Mo on B's site in h-BN in P63/mmc was studied in r²SCAN+rVV10 with HSE06 band edges (remark: less sure for a partly filled d or f shell; an unsure finite-size correction; the host's gap may be too narrow), where its E(2+/+) - E_VBM equals 0.60 eV and its E_CBM - E(2+/+) equals 4.92 eV.
a metal-ferroelectric-metal stack of (111)-oriented Pca2_1 Hf0.5Zr0.5O2 and Rh(111) electrodes at zero bias (6 cation planes thick, ordered alloy, fcc Rh strained to fit the film, abrupt single-domain model, polarization counted from cubic fluorite) was studied in PBEsol on r²SCAN+rVV10 geometries (remark: the same calculation in r2SCAN+rVV10 missed its lab check; includes any change in the interface's bonding), where its electron barrier change ΔΦn upon polarization switching (away from the electrode minus toward it) equals -0.09 eV.
the reaction Al(N(CH3)2)2(iPr-amd)* → Al(N(CH3)2)(iPr-amd)* + N(CH3)2* on Al-terminated θ-CuAl2(001) (iPr-amd: N,N'-diisopropylacetamidinate) was studied in harmonic transition-state theory on RPBE//rev-vdW-DF2, where its log10 of the forward rate constant in s⁻¹ at 200 °C equals 7.9, its log10 of the forward rate constant in s⁻¹ at 300 °C equals 8.8, its log10 of the forward rate constant in s⁻¹ at 400 °C equals 9.4, its log₁₀(k_−1/s⁻¹), reverse step, per site with θ = 1 for each reacting adsorbate, T = 300 °C equals 4.0 and its log10 γ at 300 °C, γ = reaction probability per gas-surface collision equals -13.6.
Within DFT (PBEsol), Ta solute at the Σ5(310)[001] STGB in fcc Rh (one solute atom per 0.91 nm²) (remark: only its sign in r2SCAN was checked against measurements) is found to have a Rice-Wang embrittlement energy per solute atom, signed negative for embrittlers and positive for cohesion enhancers, solute at its lowest-energy site on either fracture surface of -0.15 eV.
Within r2SCAN meta-GGA, an H atom (neighbours Zn at 1.68 Å (which has 3 O), In at 1.88 Å (5 O); nearest O at 2.73 and 2.77 Å) at an O vacancy holding one H (charge 0; as H on metal; the missing O was bonded to 3 In and 1 Zn; nearest metals Zn at 1.9 Å, In at 2.2 Å, In at 2.8 Å, In at 3.4 Å and Zn at 3.8 Å) in a-InGaZnO (In:Ga:Zn = 1:1:2) (remark: not checked against measurements; a learned potential made the glass; this form is never the stable one in HSE06) is found to have a ¹H Fermi contact hyperfine coupling of 12.3 MHz, a ¹H A-tensor principal value (smallest by absolute value) of 10.5 MHz, a ¹H HFCC (intermediate-magnitude principal component) of 10.8 MHz and a largest-magnitude eigenvalue of the ¹H hyperfine matrix of 15.5 MHz.
Within r2SCAN meta-GGA, H_i defect in amorphous In-Ga-Zn oxide, cation ratio In:Ga:Zn = 1:2:1 (charge +1, as a hydroxyl whose O is bonded to Ga at 1.95 Å, Zn at 1.97 Å, with the next O 1.73 Å from H) (remark: a learned potential made the glass; this method's wavenumbers just missed their lab check) is found to have a ν_O-H (harmonic) of 3160 cm-1, a bond length d(O-H) of 0.990 Å and a H Bader charge of 0.61 e.
The Ti_i defect in monoclinic hafnium(IV) oxide in No. 14 (charge +3, spin 1/2, about C1 symmetry, nucleus: Ti with 6 O at 1.89 to 2.67 Å and 2 Hf at 2.57 to 2.69 Å, part of the defect and with the most spin) was studied in DD-PBE0 on HSE06 geometries (remark: not checked against measurements), where its ⁴⁷Ti QCC equals 97.1 MHz.
[CrCl5(H2O)]²⁻(aq) + Cl⁻(aq) ⇌ [CrCl6]³⁻(aq) + H2O was studied in ωB97M-V/C-PCM//B3LYP-D4 with no outer waters (remark: the same calculation in ωB97M-V/SMD missed its lab check), where its log stability constant (log₁₀ K) at 25 °C equals -2.8.
Within transition-state theory on ωB97M-V//PBE0-D3(BJ), the gas-phase reaction Rh(MeCp)(C2H4)2 + NH3 → Rh(NH2)(C2H4)2 + MeCpH (remark: not checked against measurements; the saddle lies below the separated products; the barrier from the reactants' complex may be much higher) is found to have a log10(k_obs/s⁻¹) under pseudo-first-order conditions, 100 Pa co-reactant, 200 °C of -16.8, a log10(k_obs/s⁻¹) under pseudo-first-order conditions, 100 Pa co-reactant, 300 °C of -13.5 and a log10(k_obs/s⁻¹) under pseudo-first-order conditions, 100 Pa co-reactant, 400 °C of -11.2.
Within DFT-LDA, wurtzite AlN with 8.33% Zn and 8.33% Ti on the cation sublattice ((0001) film at +1% biaxial strain, one quasi-random Al40Zn4Ti4N48 cell, single domain) (remark: not checked against measurements) is found to have a stress-form piezoelectric constant (e33) of 2.19 C/m2, a stress-form piezoelectric constant (e31) of -0.61 C/m2, a stress-form piezoelectric constant (e15) of -0.24 C/m2 and an effective thin-film piezoelectric coefficient e31,f of -1.53 C/m2.
thermal ALD of RhSi on Si-terminated MnP-type RhSi(011) (axes b < a < c) from Rh(acac)(CO)2, then Si3H8 (doses: 10 Pa for 2 s then 100 Pa for 10 s, with 5 s purges, acac: acetylacetonate) was studied in a mean-field microkinetic model on RPBE//rev-vdW-DF2 (worse than guessing on published processes) (remark: this model missed its lab check; growth from the precursor alone may be false; the precursor already loosens a ligand as it lands; the model has no sink for the precursor's carbon, so any that stays limits growth; saturation is unsure, as dense layers rebuild the surface; self-limited growth, with solid SiO2 favoured; not yet steady), where its net Rh deposition per ALD cycle at 300 °C equals 0.16 atoms/nm² and its net Si deposition per ALD cycle at 300 °C equals 0.17 atoms/nm².
Ti substituting for Sc at the Σ5 (310)[001] symmetric tilt grain boundary in L12 Al3Sc (1.89 solute atoms per nm²) was studied in LAK + Landauer transport (remark: the same calculation in r2SCAN missed its lab check on pure metals' clean boundaries; may not be converged), where its solute contribution to the specific grain boundary resistance equals -0.050 fΩ m², its AR equals 1.76 fΩ m², its R̄ equals 50.3 % and its specific Landauer conductance (per unit area) equals 0.2866 ×10¹⁵ S/m².
Ba-doped polar orthorhombic ZrO2 (Pca2₁) with Ba on 3.12% of cation sites and charge-compensating vacancies on 1.56% of O sites ((001) film at -3% biaxial strain, one quasi-random Zr31BaO63 cell) was studied in DFT-LDA (remark: not checked against measurements), where its orientationally averaged static dielectric constant, clamped cell equals 23.4, its film k value (static, out-of-plane, fixed strain) equals 27.3, its average high-frequency dielectric constant ε∞ equals 5.50, its ε11^S (static, a = long axis) equals 19.7, its static dielectric constant along b at fixed strain equals 23.3 and its static dielectric constant parallel to the polarization axis c at constant strain equals 27.3.
Within PBEsol ΔSCF on r²SCAN+rVV10 geometries, an F atom (bonded to 3 Co of the surface; one of 2 alike) of reacted SF6 (split into F4S (on Co) and 2 × F (on Co)) on bare Co(0001) slab (coverage 1.19 per nm²) (remark: not checked against measurements; other products may be lower) is found to have a F 1s BE shift (after adding the work function of the surface without adsorbates, reference: F attached to S in SF6 vapor) of -5.82 eV.
oxygen vacancy in amorphous indium–gallium oxide (In:Ga atomic ratio 3:1) (180-atom sample no. 8, Fermi level at the conduction band minimum, against ½O2) was studied in r2SCAN meta-GGA (remark: a learned potential made the glass; not checked against measurements; corrected for the glass's own relaxation), where its formation energy E^f[X^q] of the lowest-energy site, q = +2 equals 1.11 eV.
Within PBEsol on HSE06 geometries, N_O-V_Ga in beta-gallium sesquioxide (charge -1, spin 1/2, on the Ga site with 4 O at a mean 1.84 Å and the O site with 3 Ga at a mean 1.87 Å, about C1 symmetry, nucleus: Ga with 5 O at 1.92 to 2.01 Å and 1 N at 2.12 Å, part of the defect, 2.12 Å from the atom with the most spin) (remark: this charge is never the stable one; the isotropic part lacks core polarization) is found to have an isotropic hyperfine parameter a(⁶⁹Ga) of -46.3 MHz and a ⁶⁹Ga anisotropic hyperfine parameter b (A∥ = a + 2b) of -0.33 MHz.
the reaction Ru(tmm)(CO)3* + O* → Ru(CH2C(CH)CH2)(CO)3* + OH* on Ru(10-15) (tmm: trimethylenemethane) was studied in rev-vdW-DF2 (remark: this method puts whole depositions too far uphill), where its ΔE of reaction with adsorbates at infinite separation equals -0.26 eV.
Within transition-state theory on optB88-vdW//r²SCAN+rVV10, the reaction O-H* + Ru(tmm)(CO)3 → O-Ru(CO)3(tmm·H)* (Ru(tmm)(CO)3 = tricarbonyl(trimethylenemethane)ruthenium) at a full inhibitor layer of benzoic acid (bound by PhCOOH + OH* → C7H5O2* + H2O; 0.7 per nm²) on methylated amorphous SiO2 with 2.8 Si-CH3/nm² and 1.4 OH/nm² (model of SiOCH) (1.45 nm² cell, gas at 10 Pa) (remark: not checked against measurements; one patch of a glass that a learned potential made; the slab may have a lower form; with estimated vibrations) is found to have a log k (base 10, k in s⁻¹) for the surface reaction from the adsorbed state at 250 °C of -4.1.
Within r2SCAN meta-GGA, a Ga atom (with a share of the trapped electrons; neighbours O at 1.92, 1.97 and 1.98 Å; nearest metal Ga at 2.60 Å; 2.16 Å from the defect) at an O vacancy holding one H (charge -1; as H on metal; the missing O was bonded to 1 In, 1 Ga and 1 Zn; nearest metals Zn at 2.0 Å, In at 2.1 Å, Ga at 2.2 Å, Ga at 2.6 Å and Ga at 2.9 Å) in amorphous InGaZnO4 (remark: a learned potential made the glass; it may ionize in a larger cell; metals trap two of the electrons, and in HSE06 such forms are almost never as stable as charge +1) is found to have an additional s electron count in the atom's sphere compared with its defect-free value of 0.16.
gaseous MoHCpCl(CO)(NO) was studied in ωB97X-D3(BJ), where its magnitude of the dipole moment equals 5.06 D.
Within scalar-relativistic r²SCAN, a two-atom system of uncharged C and Zn in free space (lowest electronic state found, relative to the separate atoms) (remark: not checked against measurements) is found to have an interaction energy at a separation of 0.4 Å of 734.0 eV, an interaction energy at a separation of 0.45 Å of 527.7 eV, an interaction energy at a separation of 0.5 Å of 376.9 eV, an interaction energy at a separation of 0.6 Å of 200.2 eV, an interaction energy at a separation of 0.7 Å of 113.9 eV and an interaction energy at a separation of 0.8 Å of 68.51 eV.
tricarbonyl(1,3-cyclohexadiene)ruthenium adsorbed on bare Cu(111) (coverage 1.14 per nm², intact) was studied in r²SCAN+rVV10 (remark: at best metastable, as a reacted form is lower in r2SCAN+rVV10), where its deformation energy of the surface equals 0.11 eV, its distortion energy of the adsorbate, E_dist,ads equals 1.63 eV, its interaction term of the adsorption energy, with adsorbate and surface in their deformed geometries equals -2.87 eV and its non-local van der Waals contribution to the adsorption energy equals -0.91 eV.
Within ωB97M-V/SMD//B3LYP-D4, the second transition state for hydrolysis of the Ge–O bond in the GeO2 cluster model Ge(OGeH3)(OH)2-OGeH3 in water (3 further explicit waters, in pure water, associative path; at this point: 2 H transfers) is found to have a WBI of the Ge–O bond to the leaving group of 0.61, an IAO charge on the central Ge atom of 1.70 e and an IAO atomic charge on the departing O atom of -0.97 e.
A surface Zn atom (bonded to 4 O; 1.3 Å below the adsorbate-free surface's top heavy atom; one of 2 alike) beside intact adsorbed MeOH on (0001) face of wurtzite-structure ZnO after hydroxylation, carrying 5.6 OH bridges per nm² (coverage 0.92 per nm²) was studied in HSE06 ΔSCF on r²SCAN+rVV10 geometries (remark: the slab has an unscreened polarization field; the slab's own field lowers the top's lines by roughly 0.2 eV against the substrate's; its calibration, in a metal, may not carry over; a bond of the surface opens), where its Zn 2p3/2 binding energy (referenced to the vacuum level of the adsorbate-free surface, calibrated to one measured line) equals 1024.42 eV.